SbSBr [Pnma], P incorporated on the S sublattice (P_S), 1 of 8 replaced / PET-OMat-S (machine-learned potential) (remark: doubtful: it includes the strain energy of another functional's geometry) / substitutional energy 1.5 eV
Tl2SnF6 [P-3m1] / LDA (remark: doubtful: it includes the strain energy of another functional's geometry) / E_form -2.4 eV/atom
ordered Si0.5Ge0.375Sn0.125 [P3m1] / LAK / electronic DOS in a window of about ±0.4 eV centered on the Fermi energy 0.051 states/eV per atom
ordered Mg0.5Zn0.5Cl2 [C2/m] / LDA / volume per atom 20 Å^3/atom
WN [P63/mmc] / MACE-MPA-0 (machine-learned potential) / E_form -0.2 eV/atom [experimental value: WN (δ, WC-type, P-6m2): formation enthalpy -24.5 kJ/mol (298 K)]
TeSO6 [R-3], Nb substituting for Te, 1 in 4 / LDA / net μ_spin per cell 0.953 μ_B / maximum atom-resolved spin moment 0.041 μ_B
layered hexagonal AlN(0001) surface, 12.6-Å-thick slab / PET-OMat-S (machine-learned potential) / E_surf 0.7 J m-2
Hf3N4 [I-43d], neutral Hf monovacancy (V_Hf), 28-atom simulation cell / HSE06 / theoretical largest E_g near the Fermi energy 2.795 eV / theoretical HOMO-LUMO gap 0.000 eV [experimental value: undoped Hf3N4 (cubic (c-Hf3N4), I-43d): band gap 1.8 eV]
BaPb [Cmcm], (010) surface, 12.9 Å film / PBE / avg. NN distance r_NN 3.439 Å / vertical distance between the film's topmost and bottommost nuclei 9.675 Å / separation of the closest pair of atoms 3.181 Å
Au2WS4 [P-42m] / LDA (remark: doubtful: it includes the strain energy of another functional's geometry) / E_form -0.3 eV/atom
ordered Hf0.25Zr0.25Ti0.5O2 [C222], neutral Ti monovacancy (V_Ti), 36-atom simulation cell / r²SCAN / net μ_spin per cell 2 μ_B / maximum atom-resolved spin moment 0.561 μ_B
ordered SrHf0.75Zr0.25O3 [P4/m] / PBE (remark: doubtful) / orientationally averaged effective hole mass (harmonic average) 2.507 m0